When InVP2O8 (C2/m) is calculated with r²SCAN+U, the gravimetric heat capacity at constant volume (298 K) is 0.544 J g⁻¹ K⁻¹.
We ran r²SCAN with spin–orbit coupling on CuBaP (P63/mmc) (remark: The undoped crystal's own electrons and holes change the coefficient by 10 μV/K or more up to 10²⁰ per cm³ at 300 K, up to 10²¹ at 600 K and up to 10²¹ at 900 K, and the second set's often at heavier doping and lower temperature too. Those values, of which some even have their sign reversed, hang on the overlap, and on giving electrons and holes the same relaxation time. r2SCAN can close a real gap. HSE06 gives these bands no gap) and found that its Seebeck coefficient along a at zero doping and T = 300 K is 6 uV/K, its Seebeck coefficient along a at zero doping and T = 600 K is 12 uV/K, its Seebeck coefficient along a at zero doping and T = 900 K is 18 uV/K, its intrinsic c-axis thermopower at 300 K is -37 uV/K, its intrinsic c-axis thermopower at 600 K is -68 uV/K and its intrinsic c-axis thermopower at 900 K is -90 uV/K.
We ran r²SCAN+rVV10 and r²SCAN on Bi3InS6 (Cmc21) and found that its Raman shift Δν̃ of the most intense peak is 203 cm^-1, its percentage contribution of the strongest mode to the total integrated Raman intensity is 13, its Raman efficiency dS/dΩ of the most intense line is 2000 ×10⁻⁹ per cm per sr, its Raman efficiency summed over all modes is 16000 ×10⁻⁹ per cm per sr and its ⟨ε∞⟩ is 11.20.
We ran r²SCAN on InZnSr3 (Cmcm) and found that its plasma frequency ωp is 2.4 eV, its square root of the mean-square Fermi velocity is 0.36 ×10⁶ m/s, its Allen–Dynes logarithmically averaged phonon energy is 7.5 meV, its Allen–Dynes root-mean-square phonon frequency ω2 is 8.9 meV, its λ⟨ω²⟩ is 26 meV² and its energy below which phonons contribute 50% of the EPC constant λ is 7.0 meV.
When electron transport in InAgBaF6 (P312) is calculated with r²SCAN with spin–orbit coupling, the Seebeck coefficient at 300 K and a carrier concentration of 1e+18 cm⁻³ is -425 uV/K, the Seebeck coefficient at 300 K and a carrier concentration of 1e+19 cm⁻³ is -233 uV/K and the Seebeck coefficient at 300 K and a carrier concentration of 1e+20 cm⁻³ is -79 uV/K.
We ran r²SCAN on RbKB2H8 (R-3m) and found that its maximum phonon frequency is 2398 cm^-1, its highest longitudinal-optic mode frequency at the Brillouin zone centre is 2398 cm^-1, its average phonon wavenumber is 958 cm^-1, its Debye temperature from the mean phonon frequency is 1839 K, its maximum phonon gap width Δω_max is 1087 cm^-1 and its E_ZPE is 178.3 meV per atom.
When α-CdSO4 (Pmn21) is calculated with r²SCAN, the optical permittivity ε_opt is 2.96, the ε0 − ε∞ is 5.45, the index of refraction is 1.72, the birefringence is 0.014, the sub-bandgap reflectance is 0.070 and the αe is 6.93 Å³ per formula unit.
When CrY3O6 (R-3) (at T = 600 K) is calculated with r²SCAN+U, the median MFP of heat-carrying phonons is 48 nm, the median velocity of the phonons responsible for heat conduction is 3.5 km/s and the thermal-conductivity-weighted median phonon lifetime is 12 ps.
When electrons in CaZn(CO3)2 (R-3) is calculated with r²SCAN with spin–orbit coupling, the maximum PF/τ at 300 K is 4.8 ×10¹⁰ W/(m K² s), the maximum PF/τ at 600 K is 13 ×10¹⁰ W/(m K² s) and the maximum PF/τ at 900 K is 22 ×10¹⁰ W/(m K² s).
When Sc3As2 (Pnma) is calculated with r²SCAN, the ωp (E ∥ a) is 1.1 eV, the plasma frequency along the b axis is 2.6 eV and the ωp (E ∥ c) is 1.4 eV.
We ran r²SCAN with spin–orbit coupling on holes in CdInPS (R3m) and found that its maximum PF/τ at 300 K is 9.0 ×10¹⁰ W/(m K² s), its maximum PF/τ at 600 K is 26 ×10¹⁰ W/(m K² s) and its maximum PF/τ at 900 K is 51 ×10¹⁰ W/(m K² s).
When SnHgAg2SeS3 (Cm) is calculated with HSE06 with spin–orbit coupling, the intrinsic Seebeck coefficient along the direction of highest electrical conductivity at 600 K is -285 uV/K, the intrinsic Seebeck coefficient along the direction of highest electrical conductivity at 900 K is -199 uV/K, the 600 K undoped thermopower along the axis of second-highest σ is -575 uV/K, the 900 K undoped thermopower along the axis of second-highest σ is -399 uV/K, the intrinsic S at T = 600 K along the principal axis with the smallest σ is -606 uV/K and the intrinsic S at T = 900 K along the principal axis with the smallest σ is -373 uV/K.
We ran r²SCAN with spin–orbit coupling on electron transport in SeS2 (C2) and found that its maximum PF/τ at 300 K is 16 ×10¹⁰ W/(m K² s), its maximum PF/τ at 600 K is 48 ×10¹⁰ W/(m K² s) and its maximum PF/τ at 900 K is 73 ×10¹⁰ W/(m K² s).
When RhAsS (P213) is calculated with r²SCAN, the lattice vibrational free energy at 50 K is 46 meV per atom, the lattice vibrational free energy at 100 K is 45 meV per atom, the lattice vibrational free energy at 200 K is 34 meV per atom, the lattice vibrational free energy at 298 K is 14 meV per atom, the lattice vibrational free energy at 600 K is -88 meV per atom and the lattice vibrational free energy at 1000 K is -281 meV per atom.
We ran r²SCAN on Rh2YB2C (I4/mmm) and found that its phonon energy at 50% accumulation of the 77 K electrical resistivity is 15 meV.
We ran HSE06 with spin–orbit coupling on electron transport in Al2SnO7B2 (R32) and found that its maximum PF/τ at 300 K is 16 ×10¹⁰ W/(m K² s), its maximum PF/τ at 600 K is 26 ×10¹⁰ W/(m K² s) and its maximum PF/τ at 900 K is 27 ×10¹⁰ W/(m K² s).
When RhInO3 perovskite is calculated with r²SCAN, the optical permittivity ε_opt is 8.55, the ε0 − ε∞ is 12.5, the index of refraction is 2.92, the birefringence is 0.068, the sub-bandgap reflectance is 0.240 and the αe is 9.43 Å³ per formula unit.
When holes in Cu2In2SeS3 (C2) is calculated with HSE06 with spin–orbit coupling, the Seebeck coefficient at 600 K and a carrier concentration of 1e+18 cm⁻³ is 680 uV/K, the Seebeck coefficient at 600 K and a carrier concentration of 1e+19 cm⁻³ is 482 uV/K, the Seebeck coefficient at 600 K and a carrier concentration of 1e+20 cm⁻³ is 288 uV/K and the Seebeck coefficient at 600 K and a carrier concentration of 1e+21 cm⁻³ is 120 uV/K.
When Ca6N2Te3 (R-3c) is calculated with r²SCAN+rVV10, the rms displacement of Ca along c at 298 K is 0.096 angstrom, the rms displacement of Ca perpendicular to c at 298 K is 0.099 angstrom, the rms displacement of N along c at 298 K is 0.079 angstrom, the rms displacement of N perpendicular to c at 298 K is 0.093 angstrom, the rms displacement of Te along c at 298 K is 0.100 angstrom and the rms displacement of Te perpendicular to c at 298 K is 0.089 angstrom.
When ZrAg2CaF8 (I-4) is calculated with r²SCAN, the ordinary refractive index is 1.637 and the n (E ∥ c) is 1.614.
When BaGe4O9 (P321) (at T = 600 K) is calculated with r²SCAN, the upper cut-off frequency enclosing 50% of the integrated spectral thermal conductivity κ(ω) is 59 cm^-1 and the upper cut-off frequency enclosing 90% of the integrated spectral thermal conductivity κ(ω) is 304 cm^-1.
We ran r²SCAN on SrAu2Ga2 (P4/nmm) and found that its total e–ph coupling constant is 0.66, its partial λ of the lowest three phonon branches relative to λ_tot is 39 %, its superconducting Tc is 1.5 K, its anisotropic Tc is 1.5 K, its McMillan Tc is 1.7 K and its Allen–Dynes Tc is 1.8 K.
When PdSrO3 (Cmcm) is calculated with r²SCAN (remark: without LO-TO splitting), the ω_max(Γ) is 591 cm^-1.
We ran HSE06 with spin–orbit coupling on electron transport in Sb2Se3 (Fdd2) and found that its maximum PF/τ at 300 K is 9.6 ×10¹⁰ W/(m K² s), its maximum PF/τ at 600 K is 33 ×10¹⁰ W/(m K² s) and its maximum PF/τ at 900 K is 59 ×10¹⁰ W/(m K² s).
We ran r²SCAN+rVV10 on Hg5SeS4 (P3m1) and found that its DOS at EF with SOC is 0.00 per eV per atom.
We ran r²SCAN with spin–orbit coupling on holes in RbIn3Cr2O8(OH)6 (R-3m) and found that its maximum PF/τ at 300 K is 8.0 ×10¹⁰ W/(m K² s), its maximum PF/τ at 600 K is 12 ×10¹⁰ W/(m K² s) and its maximum PF/τ at 900 K is 14 ×10¹⁰ W/(m K² s).
When CrMnGeO6 (P42nm) (at T = 300 K) is calculated with r²SCAN+U, the cubic-to-harmonic force ratio in percent at classical thermal displacements is 12, the Γ_4ph as a percentage of Γ_total for heat-carrying phonons is 2 and the percent of lattice heat conduction due to interband phonon tunneling is 2.
We ran r²SCAN on NaZnMoO5H (Pnma) and found that its vibrational frequency with the highest IR intensity is 3508 cm^-1, its integrated IR intensity (strongest peak) is 1471 km/mol, its total IR intensity is 5876 km/mol and its maximum polar-mode LO frequency ωLO is 3537 cm^-1.
When electron transport in CdHgTe2 (Cm) is calculated with r²SCAN with spin–orbit coupling (remark: The undoped crystal's own electrons and holes change the coefficient by 10 μV/K or more up to 10¹⁸ per cm³ at 600 K and up to 10¹⁸ at 900 K, and the second set's often at heavier doping and lower temperature too. Those values hang on the gap, and on giving electrons and holes the same relaxation time. r2SCAN usually makes a gap too narrow. HSE06 gives these bands a gap of 0.46 eV), the Seebeck coefficient at 900 K and a carrier concentration of 1e+18 cm⁻³ is -92 uV/K and the Seebeck coefficient at 900 K and a carrier concentration of 1e+19 cm⁻³ is -106 uV/K.
We ran r²SCAN with spin–orbit coupling on holes in HgMgS2 (P-4m2) and found that its Seebeck coefficient at 600 K and a carrier concentration of 1e+18 cm⁻³ is 695 uV/K, its Seebeck coefficient at 600 K and a carrier concentration of 1e+19 cm⁻³ is 498 uV/K, its Seebeck coefficient at 600 K and a carrier concentration of 1e+20 cm⁻³ is 304 uV/K and its Seebeck coefficient at 600 K and a carrier concentration of 1e+21 cm⁻³ is 143 uV/K.
We ran r²SCAN on Al2CTe (I-42d) and found that its V/N is 19 Å³/atom.
We ran r²SCAN on Sr2ZnSnS5 (Cmc21) and found that its static relative permittivity is 17.